Calculated properties

## double perovskite UCaSr2O6
r2SCAN shifted to the HSE06 gap results
refractive index at 589 nm at 17° to the c axis: 1.94
refractive index at 589 nm for light polarized along b: 1.95
index of refraction at 18° to the a-axis for a wavelength of 589 nm: 1.96

## Ni2CoV3(PO4)6 in P1
r2SCAN+U results
elastic modulus c44: 64.3 GPa
elastic modulus c55: 58.4 GPa
elastic modulus c66: 61.5 GPa
elastic modulus c14: 4.4 GPa
elastic modulus c15: -0.8 GPa
elastic modulus c16: -1.7 GPa

## Ca5Mg3 in P4/mmm
r²SCAN results
avg. Bader vol. (Ca): 21.2 Å^3
avg. Bader vol. (Mg): 56.4 Å^3

## InMgAg2F7 in No. 74
r²SCAN results
V_zz(Mg): -1.35 ×10²¹ V/m²
Mg quadrupolar asymmetry parameter η_Q: 0.18
absolute value of the nuclear quadrupole coupling constant of magnesium: 6.50 MHz
highest nuclear quadrupole resonance frequency of magnesium: 1.94 MHz
V_zz(In): 5.37 ×10²¹ V/m²
In quadrupolar asymmetry parameter η_Q: 0.48